r2SCAN meta-GGA gives cubic PdSe (Fm-3m, cubic) (remark: doubtful: it includes the strain energy of another functional's geometry) a total-energy difference E − E_P42/m of 140.4 meV atom⁻¹.